{"formula": "cubic diamond (C)", "case": "Co_{C}, charge -1, spin 1, about C3v symmetry, nucleus: C with 4 C at 1.54 to 1.56 Å, 2.94 Å from the atom with the most spin, mean of 3 alike", "xc": "HSE06 hybrid DFT", "principal ¹³C hyperfine value (smallest in size) [MHz]": 3.84, "principal ¹³C hyperfine value (middle in size) [MHz]": 4.70, "principal ¹³C hyperfine value (largest in size) [MHz]": 5.85, "core-polarization part of the isotropic ¹³C hyperfine coupling [MHz]": -0.58}
{"formula": "amorphous multicomponent oxide with In, Ga and Zn cations in a mole ratio of 1:2:1", "case": "O atom (neighbours Ga at 1.80 Å (which has 4 O), Zn at 1.96 Å (4 O), In at 2.13 Å (5 O); 3.04 Å from the defect) at interstitial H (charge -1; as H on metal; nearest metals In at 1.7 Å, Ga at 2.5 Å, Ga at 3.1 Å, Ga at 3.1 Å and In at 3.2 Å)", "xc": "r2SCAN ΔSCF", "remark": "not checked against measurements; a learned potential made the glass; usually not the lowest form at this charge; without the cell's charged background, about 0.2 eV higher per unit of positive charge", "core-level O 1s binding-energy shift (relative to its element's mean in the defect-free film) [eV]": -0.34}
{"formula": "amorphous multicomponent oxide with In, Ga and Zn cations in a mole ratio of 1:3:2", "case": "O atom (bonded to 3 In and 1 Zn; 3.64 Å from the defect) at interstitial H (charge -1; as a hydroxyl; nearest metals Ga at 2.5 Å, Zn at 2.5 Å, Zn at 2.6 Å, Ga at 2.7 Å and In at 2.9 Å)", "xc": "r2SCAN meta-GGA", "remark": "such values missed their lab check; a learned potential made the glass; metals trap two of the electrons, and in HSE06 such forms are almost never as stable as charge +1; includes a lasting rearrangement of the glass", "quadrupole coupling C_Q of ¹⁷O [MHz]": -1.67, "field-gradient asymmetry η": 0.24}
{"formula": "single Pd adatom on the Pt(111) surface", "case": "not reacted with the substrate", "xc": "RPBE", "remark": "the same calculation in r2SCAN+rVV10 missed its lab check", "binding energy against the free atom (positive if bound) [eV]": 2.68}
{"formula": "monoclinic ZrO2", "case": "La_{Zr}–C_{O} pair, charge 0, spin 1/2, on the O site with 4 Zr at a mean 2.21 Å, about C1 symmetry, nucleus: La with 6 O at 2.25 to 2.46 Å and 1 C at 2.57 Å, part of the defect, 2.57 Å from the atom with the most spin", "xc": "PBEsol on HSE06 geometries", "net spin on the atom (in its Voronoi cell) [electrons]": 0.033}
{"formula": "gas-phase protolysis MoHCp(CO)3 + HI → MoHI(CO)3 + CpH", "xc": "ωB97X-D3(BJ)", "Mo-C distance (reacting bond in the first reactant) [Å]": 2.31, "Mo-C Mayer bond order (reacting bond in the first reactant)": 1.96, "Hirshfeld charge on the Mo in the first reactant [e]": 0.30, "H-I distance (reacting bond in the second reactant) [Å]": 1.61, "H-I Mayer bond order (reacting bond in the second reactant)": 0.99}
{"formula": "monoclinic Ga2O3", "case": "Hg_{Ga}, charge 0, spin 1/2, on the Ga site with 6 O at a mean 2.00 Å, about C1 symmetry, nucleus: Ga with 6 O at 1.92 to 2.10 Å, 3.19 Å from the atom with the most spin", "xc": "PBEsol on HSE06 geometries", "quadrupole coupling eQVzz/h of ⁶⁹Ga [MHz]": 13.5, "net spin on the atom (in its Voronoi cell) [electrons]": -0.002}
{"formula": "gaseous SnCl(NMe2)", "case": "name: chloro(dimethylamido)tin", "xc": "binary-encounter-Bethe (BEB) theory on Hartree-Fock orbitals with an ωB97M-V threshold", "remark": "this method missed its lab check", "peak total electron-impact ionization cross section [Å²]": 15.1}
{"formula": "wurtzite BeO", "case": "C–vacancy pair moving on the O sublattice, path: the lowest for long-range travel within one plane, charge -2", "xc": "HSE06 hybrid DFT", "remark": "a rival form or path lies close; not checked against measurements", "migration volume (positive if pressure raises the barrier) [Å³]": 6.4, "slope of the migration barrier with tensile biaxial strain in the (001) plane [meV/%]": -165, "slope of the migration barrier with tensile strain under uniaxial stress along [100] (minimum over orientations) [meV/%]": -146, "slope of the migration barrier with tensile strain under uniaxial stress along [100] (maximum over orientations) [meV/%]": 0}
{"formula": "amorphous In-Ga-Zn oxide (In:Ga:Zn = 2:3:1)", "case": "O atom (bonded to 2 Ga and 1 Zn; 3.32 Å from the defect) at an O vacancy holding one H (charge +1; as H on metal; the missing O was bonded to 1 In, 2 Ga and 1 Zn; nearest metals Ga at 1.8 Å, Zn at 2.2 Å, In at 2.4 Å, Ga at 3.1 Å and Zn at 3.5 Å)", "xc": "r2SCAN meta-GGA", "remark": "not checked against measurements; a learned potential made the glass; includes a lasting rearrangement of the glass; without the cell's charged background, about 0.2 eV higher per unit of positive charge; with the core hole its sign may differ", "initial-state O 1s binding-energy shift (relative to its element's mean in the defect-free film) [eV]": 0.32, "initial-state O 1s binding-energy shift (relative to the same atom without the defect) [eV]": 0.22}
{"formula": "rutile TiO2", "sg": "#136", "case": "Ru_{Ti}, charge +2, spin 1, about C2 symmetry, nucleus: Ti with 6 O at 1.89 to 2.13 Å, 3.66 Å from the atom with the most spin, mean of 2 alike", "xc": "HSE06 hybrid DFT", "remark": "hardly checked against measurements for such a metal", "isotropic ⁴⁷Ti hyperfine coupling a [MHz]": -1.24, "axial ⁴⁷Ti hyperfine coupling b (A∥ = a + 2b) [MHz]": -0.24}
{"formula": "SiMe3(NMe2) adsorbed on AlN(0001), with OH on three in four of the top Al atoms and H2O on the rest", "case": "not dissociated, surface concentration 1.00E14 cm-2", "xc": "r2SCAN+rVV10", "remark": "the slab has an unscreened polarization field; the surface is metastable, as it has a lower form", "deformation energy of the surface [eV]": 0.07, "deformation energy of the adsorbate [eV]": 0.06, "interaction energy of the deformed adsorbate and surface [eV]": -0.82, "nonlocal dispersion term of the adsorption energy [eV]": -0.41}
{"formula": "nitrogen on the oxygen site near the interface of a-HfO2 on a-InGa3Zn2O8", "case": "site in the amorphous HfO2 film, 1.1 Å off interface 1, CN = 3 (Hf)", "xc": "HSE06 hybrid DFT", "remark": "one site in one model; shallow levels aren't counted; includes a wider rearrangement of the stack; a more oxidized form may be more stable", "stable charge with the Fermi level at the VBM of amorphous InGa3Zn2O8 [e]": 5, "stable charge with the Fermi level at the CBM of amorphous InGa3Zn2O8 [e]": -1}
{"formula": "vacant O site near the boundary between HfO2 and GaN(0001)", "case": "amorphous HfO2 on GaN(000-1) (N face), interface no. 2, 3.5 Å from the interface into the HfO2, site with 4 Hf nearest neighbours", "xc": "HSE06 hybrid DFT", "remark": "one site in one model; one charge is only metastable; this method missed its lab check; includes rebonding", "vertical level above valence band of GaN (charge 0 to +1) [eV]": 2.25, "relaxation energy after the vertical transition (charge 0 to +1) [eV]": 1.05, "mass-weighted displacement ΔQ between the charge states (+1/0) [amu^½ Å]": 10.9}
{"formula": "non-crystalline In-Ga oxide of metal composition In:Ga = 3:1", "case": "In atom (neighbours O at 2.10, 2.15, 2.16, 2.19, 2.36 and 2.36 Å; nearest metal In at 3.12 Å; 4.72 Å from the defect) at an O vacancy with one H 3.2 Å away (charge 0; as H on metal; the missing O was bonded to 4 In; the metals nearest to the vacant site are In at 1.9 Å, In at 2.0 Å, In at 2.4 Å, In at 3.8 Å and In at 3.8 Å)", "xc": "LAK on r2SCAN geometries", "remark": "not checked against measurements; a learned potential made the glass; it may ionize in a larger cell; the isotropic part lacks core polarization; this form is never the stable one in HSE06", "isotropic ¹¹⁵In hyperfine coupling [MHz]": 129, "principal ¹¹⁵In hyperfine value (smallest in size) [MHz]": 127, "principal ¹¹⁵In hyperfine value (middle in size) [MHz]": 127, "principal ¹¹⁵In hyperfine value (largest in size) [MHz]": 134}
{"formula": "Si0.5Ge0.5(100), with OH on each dimer's Si and H on its Ge, on alternate sides of the row", "case": "recoil ejection of Si(OH) from the surface, kick along the outward normal to the group Si(OH) as a whole, which has 2 Si-Si and 1 Si-Ge bonds to the surface and whose Si lies 2.18 Å below the highest atom, 1.22 nm² cell at 0 K", "xc": "r2SCAN molecular dynamics", "remark": "not checked against measurements; a weaker kick sends it skimming sideways, and might free it in the end; the threshold for a recoil of one of its atoms alone could be quite different", "threshold recoil energy [eV]": 8.19, "ratio of the threshold recoil energy to the frozen-atom removal energy": 1.34}